## La2Pt4AgSn3 in P-4m2
r2SCAN results
average interband dielectric loss factor ε″ over the 800–2500 nm band: 31

## Ca2SnO4 (calcium tin oxide) in Pbam, #55
r2SCAN results
number of electrons in occupied 5s states per Sn atom: 0.7
occupied Sn 5s band centre relative to the VBM: -5.39 eV
number of electrons in occupied 5p states per Sn atom: 0.9
occupied Sn 5p band centre relative to the VBM: -2.94 eV
number of electrons in occupied 2p states per O atom: 5.2
occupied O 2p band centre relative to the VBM: -1.32 eV

## Sr2AcTaN4 (strontium actinium tantalum nitride) in Pmn2_1, #31
r2SCAN results
electron DOS mass mde: 0.49 m_0
conduction-band effective DOS at 300 K: 8.5e+18 per cm³
energy difference between the first and second conduction bands: 0.52 eV
hole effective mass mh*: 2.1 m_0
valence band DOS mass: 3.1 m_0
NV (300 K): 1.4e+20 per cm³

## Mg2FeAsO6 in R3
r2SCAN+U results
highest spin moment in any atom-centred sphere: 3.93 Bohr magnetons

## Hf-Rh-Cu compound Hf5Rh4Cu in P4/mmm, #123
r2SCAN results
mean Bader effective charge QB of Hf: 1.55 e
mean Bader effective charge QB of Rh: -1.64 e
mean Bader effective charge QB of Cu: -1.23 e

## Ba3La3MgTe8 (barium lanthanum magnesium telluride) in R-3m, #166
r2SCAN+rVV10 results
ρλ figure of merit along the worst transport axis: 59.3 ×10⁻¹⁶ Ω m²

## Sr-Rh-Ag-Sn compound Sr2RhAg3Sn4 in P-4m2, #115
r2SCAN results
g(EF): 0.48 per eV per atom

## Rb2TlGa3F12 (rubidium thallium gallium fluoride) in R-3m, #166
r2SCAN results
number of electrons in occupied 4s states per Ga atom: 0.4
occupied Ga 4s band centre relative to the VBM: -6.80 eV
number of electrons in occupied 4p states per Ga atom: 0.6
occupied Ga 4p band centre relative to the VBM: -4.80 eV
number of electrons in occupied 2p states per F atom: 5.6
occupied F 2p band centre relative to the VBM: -3.19 eV